When an unsupported (110) nanosheet comprising 8 cationic layers of m-ZrO2 (P21/c) (with 2 H2O taken up on each face per 39 Å² cell) is calculated with LDA on r2SCAN+rVV10 geometries (remark: not checked against measurements; sensitive to the arrangement of H), the magnitude of the difference between its faces' vacuum levels is 0.02 eV.

We ran ωB97M-V//ωB97X-D3(BJ) on gaseous SiCl3(OMe) (name: trichloro(methoxy)silane) and found that its Cl 3p share of the extra electron's orbital in the relaxed anion is 38 %, its Si 3s share of the extra electron's orbital in the relaxed anion is 29 %, its Si 3p share of the extra electron's orbital in the relaxed anion is 24 %, its share of the extra electron's orbital in the relaxed anion that lies outside the free atoms' occupied shells is 5 % and its root-mean-square radius of the extra electron's orbital in the relaxed anion is 2.1 Å.

When a freestanding 0.64-nm-thick (110)-oriented thin film of intermetallic IrAl (Pm-3m) (3 atomic layers, with 7.9 F atoms/nm² adsorbed in an ordered layer on the top face) is calculated with RPBE on rescaled r2SCAN geometries (remark: not checked against measurements), the adsorption energy per F atom (against ½ F2, negative if bound, without zero-point energy) is -3.14 eV.

We ran PBEsol ΔSCF on HSE06 geometries on an N atom (bonded to 4 Ga at 1.92 to 1.98 Å; 0.7 Å into the GaN from the interface at the N face (000-1) of GaN) in a stack of SiO2 on the polar faces of GaN (remark: atoms' shifts narrowly missed their lab check; one small model of the interface) and found that its core-level N 1s binding-energy shift (relative to the mean line inside the GaN) is -0.02 eV, its initial-state part of the N 1s shift (relative to the mean line inside the GaN) is -0.20 eV and its final-state (screening) part of the N 1s shift (relative to the mean line inside the GaN) is 0.18 eV.